{"compound": "chalcopyrite beryllium silicon nitride", "system": "+1% equibiaxial strain in (110)", "method": "PET-MAD-S 1.6 (machine-learned potential)", "average lattice thermal conductivity at room temperature [W/(m·K)]": 133.8, "in-plane (⊥ c) lattice thermal conductivity at room temperature [W/(m·K)]": 127.9, "κL,c(300 K) [W/(m·K)]": 145.5, "average κL at room temperature (isotopically pure) [W/(m·K)]": 138.9}
{"compound": "NaCdP", "space_group": "F4̄3m", "method": "DFT (r2SCAN)", "average lattice thermal conductivity at room temperature [W/(m·K)]": 4.007, "average κL at room temperature (isotopically pure) [W/(m·K)]": 4.073}
{"compound": "B2SbAs", "space_group": "P-4m2", "method": "PET-MAD-S 1.6 (machine-learned potential)", "average lattice thermal conductivity at room temperature [W/(m·K)]": 250.7, "in-plane (⊥ c) lattice thermal conductivity at room temperature [W/(m·K)]": 291.0, "κL,c(300 K) [W/(m·K)]": 170.2, "average κL at room temperature (isotopically pure) [W/(m·K)]": 322.3}
{"compound": "Si₄C₃Ge", "space_group": "P4̄3m", "system": "under an applied pressure of 3 GPa", "method": "PET-OMAD-S (machine-learned potential)", "remark": "metallic, and in good metals electrons carry most of the heat; the lattice part leaves out scattering by electrons, so may be too high", "average lattice thermal conductivity at room temperature [W/(m·K)]": 74.04, "average κL at room temperature (isotopically pure) [W/(m·K)]": 89.34}
{"compound": "ZnCdSe₂", "space_group": "P3m1", "system": "SL with (m, n) = (1, 1)", "method": "DFT (PBEsol)", "average lattice thermal conductivity at room temperature [W/(m·K)]": 5.694, "in-plane (⊥ c) lattice thermal conductivity at room temperature [W/(m·K)]": 5.684, "average κL at room temperature (isotopically pure) [W/(m·K)]": 5.823}
{"compound": "β-strontium bromide", "method": "PET-MAD-S 1.6 (machine-learned potential)", "average lattice thermal conductivity at room temperature [W/(m·K)]": 1.701, "average κL at room temperature (isotopically pure) [W/(m·K)]": 1.704}
{"compound": "chalcopyrite MgSiAs2", "space_group": "I-42d", "system": "+1.6% biaxial strain in the (100) plane", "method": "PET-OMAD-S+D3(BJ) (machine-learned potential)", "average lattice thermal conductivity at room temperature [W/(m·K)]": 6.718, "in-plane (⊥ c) lattice thermal conductivity at room temperature [W/(m·K)]": 6.868, "κL,c(300 K) [W/(m·K)]": 6.419, "average κL at room temperature (isotopically pure) [W/(m·K)]": 6.782}
{"compound": "Ga₂PN", "space_group": "Pmc2₁", "method": "PET-MAD-S 1.6 (machine-learned potential)", "average lattice thermal conductivity at room temperature [W/(m·K)]": 56.14, "average κL at room temperature (isotopically pure) [W/(m·K)]": 58.05}
{"compound": "Cd2TeSe", "space_group": "P-4m2", "method": "DFT (PBEsol)", "average lattice thermal conductivity at room temperature [W/(m·K)]": 4.612, "in-plane (⊥ c) lattice thermal conductivity at room temperature [W/(m·K)]": 4.702, "κL,c(300 K) [W/(m·K)]": 4.433, "average κL at room temperature (isotopically pure) [W/(m·K)]": 4.675}
{"compound": "3C-aluminum nitride", "method": "DFT (r2SCAN)", "average lattice thermal conductivity at room temperature [W/(m·K)]": 308.4, "average κL at room temperature (isotopically pure) [W/(m·K)]": 308.9, "observed": "AlN (phase not stated): thermal conductivity 209 W/(m K) (ceramic, sintered with 5% Y2O3 + 1.0% C, yttrium aluminate second phase)"}
{"compound": "Cd₂Zn₃O₅", "space_group": "R3m", "method": "PET-OMAD-S (machine-learned potential)", "average lattice thermal conductivity at room temperature [W/(m·K)]": 5.316, "in-plane (⊥ c) lattice thermal conductivity at room temperature [W/(m·K)]": 6.641, "average κL at room temperature (isotopically pure) [W/(m·K)]": 5.491}
{"compound": "MgBeSe2", "space_group": "Pmc21", "method": "DFT (PBEsol)", "average lattice thermal conductivity at room temperature [W/(m·K)]": 15.89, "average κL at room temperature (isotopically pure) [W/(m·K)]": 17.26}
{"compound": "NaBaAs", "space_group": "P4/nmm", "method": "DFT (r2SCAN)", "average lattice thermal conductivity at room temperature [W/(m·K)]": 1.934, "in-plane (⊥ c) lattice thermal conductivity at room temperature [W/(m·K)]": 2.133, "average κL at room temperature (isotopically pure) [W/(m·K)]": 1.938}
{"compound": "CdCN₂ (cadmium cyanamide)", "space_group": "R3̄m", "system": "under uniaxial strain of +0.75% in the [11̄00] direction", "method": "PET-OMat-S (machine-learned potential)", "average lattice thermal conductivity at room temperature [W/(m·K)]": 4.095, "in-plane (⊥ c) lattice thermal conductivity at room temperature [W/(m·K)]": 3.555, "κL,c(300 K) [W/(m·K)]": 5.173, "average κL at room temperature (isotopically pure) [W/(m·K)]": 4.114}
{"compound": "MgZn₂O₃", "space_group": "I4/mmm", "system": "under an applied pressure of 6 GPa", "method": "PET-MAD-S 1.6 (machine-learned potential)", "average lattice thermal conductivity at room temperature [W/(m·K)]": 18.97, "in-plane (⊥ c) lattice thermal conductivity at room temperature [W/(m·K)]": 20.62, "average κL at room temperature (isotopically pure) [W/(m·K)]": 19.42}
{"compound": "Mg3SeO2", "space_group": "Cmc21", "method": "PET-OMAD-S+D3(BJ) (machine-learned potential)", "average lattice thermal conductivity at room temperature [W/(m·K)]": 7.543, "average κL at room temperature (isotopically pure) [W/(m·K)]": 7.749}